Pt2SSe3 (P3m1), Sb_S, substitution level 1/4 | LDA | DOS within ~0.4 eV of EF 0.262 states/eV per atom
(100) Te2Se surface (C2), t_film = 14.4 Å | LDA+SOC (remark: doubtful: it includes the strain energy of another functional's geometry) | surface energy γ 0.3 J m-2